| Compound | Space group | Case | experiment | Functional | Remark | Specific surface energy [J/m^2] |
|---|---|---|---|---|---|---|
| NaCl-type BaO(001) surface | - | 14.0-Å-thick slab | - | rev-vdW-DF2 | doubtful: it includes the strain energy of another functional's geometry | 0.48 |
| ordered Hg0.5Zn0.5O(11-20) surface | P3m1 | 3.4-Å-thick slab | - | DFT-PBE | - | 0.21 |
| Pt(110) surface | - | 4.2-Å-thick slab | Pt (Fm-3m): mean surface energy 2.28 J/m² (solid at melting point) | DFT-PBEsol | doubtful: it includes the strain energy of another functional's geometry | 2.41 |
| BaBiO2Br(100) surface | I4mm | 8.1-Å-thick slab | - | DFT-PBE | doubtful: it includes the strain energy of another functional's geometry | 0.46 |
| calcium zinc antimonide CaZn2Sb2 | P-3m1 | (11-20) face, 4.4-Å-thick slab | - | PET-OMat-S (machine-learned potential) | - | 0.37 |
| zinc telluride ZnTe | - | (110) face, 10.9-Å-thick slab | surface energy 0.56 J/m² ((110) face, fracture energy, fracture experiments) | RPBE+D3(BJ) | doubtful: it includes the strain energy of another functional's geometry | 0.64 |
| Ru(10-10) surface | - | 14.0-Å-thick slab | - | DFT-PBE | doubtful: it includes the strain energy of another functional's geometry | 3.01 |
| ThPb intermetallic | R-3m | (11-20) face, 5.2-Å-thick slab | - | r²SCAN+SOC | doubtful: it includes the strain energy of another functional's geometry | 0.94 |